First-principles data

Au (Fm-3m), Ti on Au's site | PBEsol | m_loc (solute) 0.0 μB | change in total magnetic moment due to the defect 0.0 μB
Mo (Im-3m, #229) | PBEsol on rescaled r2SCAN geometries (remark: not checked against measurements) | area-normalised bulk conductance in the ballistic limit ([011] direction, 300 K) 1.23 ×10¹⁵ S/m²
gaseous Ir(O2CH)3⁻, anion of: tris(formato)iridium | ωB97M-V//ωB97X-D3(BJ) | spin multiplicity of the ground state 2
amorphous In-Ga-Zn oxide (In:Ga:Zn = 1:2:1), H atom (of a hydroxyl; nearest O at 0.973 and 2.09 Å; its O has Zn at 2.03 Å (which has 4 O), In at 2.14 Å (6 O), In at 2.44 Å (6 O)) at interstitial H (charge +1; as a hydroxyl; nearest metals Zn at 2.4 Å, In at 2.6 Å, In at 2.6 Å, Ga at 2.9 Å and Ga at 3.0 Å) | r2SCAN (remark: such values missed their lab check, which had only other elements; a learned potential made the glass) | C_Q(²H) 0.274 MHz | quadrupolar asymmetry 0.07
the gas-phase reaction [Li(NEtMe)]2 → 2 Li(NEtMe) | a collision-limit estimate on CCSD(T)//PBE0-D3(BJ) (remark: not checked against measurements) | common logarithm of an upper bound on the high-pressure-limit rate constant in s⁻¹ at 200 °C -5.6 | common logarithm of an upper bound on the high-pressure-limit rate constant in s⁻¹ at 300 °C -1.3 | common logarithm of an upper bound on the high-pressure-limit rate constant in s⁻¹ at 400 °C 1.8
unsupported 6-cation-layer HfO2 (-111) slab cleaved from the monoclinic P21/c phase, bare, doped with 2 Al for Hf and 1 O vacancy per 44 Å² cell, dopants in the second cation layer | r2SCAN+rVV10 (remark: not checked against measurements) | dopant solution energy with corundum Al2O3 and monoclinic HfO2 as reservoirs 1.218 eV per Al | ΔE_vac(doped) − ΔE_vac(undoped) with ΔE_vac taken as dopant-side face minus far face -0.28 eV
vacant O site in a stack of non-crystalline HfO2 between Pt(111) contacts, 3.5 Å from the electrode's outer plane at interface 1, in the amorphous HfO2, at a site bonded to 3 Hf, 9.9×10¹³ per cm² | LAK (remark: one site in one model; includes another atom's leaving its site; run without spin; not checked against measurements) | E_f(E_F,electrode) relative to molecular O2 1.37 eV | oxygen scavenging energy of this site, with the O ending as an interstitial in the electrode interior (negative = favorable) 2.33 eV
GeAsSe (Pnna, #52), interstitial Ni atom (Ni_i), with the pure elements as reservoirs | r2SCAN+rVV10 with HSE06 band edges (remark: a lower state may be missing; not checked against measurements) | defect formation energy E^f for a mid-gap Fermi level 0.82 eV | most stable charge state with the Fermi level at midgap 0.00 e
*Ir(CH2CHCHCH2) → *Ir(CH2CHCCH2) + *H over Ir(111) | r2SCAN+rVV10//rev-vdW-DF2 (remark: this method puts whole depositions too far uphill) | ΔE of reaction with adsorbates at infinite separation 0.08 eV
titanium silicide TiSi2 (Fddd, #70), oxygen trapped by the titanium vacancy | r2SCAN+rVV10 on rescaled r2SCAN geometries (remark: not checked against measurements) | log10 of the vacancy concentration per host atom required to trap 50% of the O at 100 °C -22.4 | log10 of the vacancy concentration per host atom required to trap 50% of the O at 400 °C -12.6 | log10 of the vacancy concentration per host atom required to trap 50% of the O at 800 °C -8.0
cubic GaP, V_Ga, charge -3, no free-carrier scattering, 1e20 defects/cm³, 300 K, relaxation-time approximation | HSE06 (partly with r2SCAN force constants) + T-matrix and Boltzmann transport (remark: the same calculation in r2SCAN missed its lab check on dopants that give free carriers; the defect's scattering is probably a little low; the change in the bonds probably reaches beyond the atoms calculated; from a small supercell, whose images affect the defect strongly; a lower structure may have been missed; this charge state may not be the stable one) | 50% accumulation frequency of the lattice thermal conductivity 1.3 THz | phonon mean free path at 50% cumulative thermal conductivity 520 nm
H-loss channel forming BH(NCO)⁻ in DEA to gaseous BH2(NCO) | CCSD(T)//ωB97X-D3(BJ) (remark: not checked against measurements; a ground state's spin is unsure) | thermochemical threshold E_th(0 K) 3.65 eV